[DD-PBE0 on HSE06 geometries] silicon-I, interstitial iron neighboring interstitial hydrogen (Fe_i–H_i), charge +1, spin 1, about Cs symmetry, nucleus: Si with 1 H at 1.64 Å, 4 Si at 2.36 to 2.55 Å and 1 Fe at 2.44 Å, 2.44 Å from the atom with the most spin: spin density integrated over the atom's Voronoi cell = -0.036 electrons